DFT results

Pu2Pt2In (P4/mbm, No. 127), (110) surface, terminated by 2 In over Pu by r²SCAN => work function 3.95 eV
C15 LaNi2 (Fd-3m), (111) surface, ending in La over 3 Ni by r²SCAN => work function 2.34 eV
PrPd2Si2 (I4/mmm), (101) surface, ending in half a plane of Pr over Pd by r²SCAN => work function 2.79 eV
Zr3Cu4Si6 (I4/mmm, No. 139), (001) surface, terminated by a half-occupied layer of Si over 2 Cu by r²SCAN => work function 5.09 eV